First-principles data

* orthorhombic B1 Ta1 (Cmcm), (001) plane strained biaxially by -0.8%: rSCAN mean density of states in a window of roughly ±0.2 eV centred on EF 0.196 states/eV per atom, average band velocity magnitude at EF 6.787 10⁵ m/s
* orthorhombic Ir3 Ru1 (Pmmm): DFT-PBEsol mean density of states in a window of roughly ±0.2 eV centred on EF 0.868 states/eV per atom, average band velocity magnitude at EF 5.987 10⁵ m/s, ħω_p (directional average) 9.747 eV, product of resistivity and electron mean free path, averaged over directions 4.093 10⁻¹⁶ Ω m²